adsorbed HCHO on Ru(0001) bearing 1.3 preadsorbed 2,4-dimethylpentadienyl (dmpd) groups per nm², 1.59 nm² cell, dmpd: 2,4-dimethylpentadienyl | rev-vdW-DF2 (remark: this method missed its lab check on clean surfaces; the clean surface's cell may differ in width) | adsorption energy difference from the bare surface (positive if weaker): -0.09 eV
N2O adsorbed on Rh(111) precovered with 1.9 acac per nm², 1.57 nm² cell, acac: acetylacetonate | r2SCAN+rVV10//rev-vdW-DF2 (remark: the same calculation in rev-vdW-DF2 missed its lab check on clean surfaces; the slab's lower magnetic state isn't used; the clean surface's cell may differ in width) | adsorption energy difference from the bare surface (positive if weaker): -0.03 eV